Ti₂Nb₇O₉ (P4/mmm), gap: HSE06, wavelength: 310, period: 100, width: 30, height: 150 / Meep, on r²SCAN+U / polarization contrast ratio of the wire grid at a wavelength of 310 nm: 17.9 dB / wire grid polariser transmission at 310 nm: 54 %